When SrMgNi4Sn2 [R-3m] is calculated with r2SCAN, the formation energy is -0.22 eV per atom.

We ran PBEsol on Ba6AlBiSb [P-6] and found that its formation energy is -0.61 eV per atom.

We ran PBEsol on GaAlPSb [P2/m] and found that its formation energy is -0.02 eV per atom.

When Sc4AsTeSeS [P2/m] is calculated with HSE06 (remark: doubtful: it includes the strain energy of another functional's geometry), the formation energy is -1.70 eV per atom.

When CdSnGePAs [P1] is calculated with PBEsol, the formation energy is -0.02 eV per atom.

When CuV2Se4 [C2/m] is calculated with r2SCAN, the formation energy is -0.66 eV per atom.

We ran PET-OMat-S (machine-learned potential) on ZrAuCuIn [F-43m] and found that its formation energy is -0.35 eV per atom.

We ran LDA on Mg3STe2 [Imm2] (remark: doubtful: it includes the strain energy of another functional's geometry) and found that its formation energy is -1.03 eV per atom.

When H4GeNBr3 [R3] is calculated with OFR2 (remark: doubtful: it includes the strain energy of another functional's geometry), the formation energy is -0.63 eV per atom.

We ran r2SCAN on Hf2FeCo2 [Immm] (remark: doubtful: it includes the strain energy of another functional's geometry) and found that its formation energy is -0.23 eV per atom.

We ran r2SCAN on Pb5S2SeTe2 [I4mm] and found that its formation energy is -0.56 eV per atom.

We ran SevenNet-0 (machine-learned potential) on ScPtPd2 [P4/mmm] and found that its formation energy is -0.96 eV per atom.